With PET-OMat-S (machine-learned potential), we obtain for HgZn3SeTe3 in Amm2 (remark: without LO-TO splitting) a maximum zone-center phonon frequency (no LO-TO splitting) of 167 1/cm.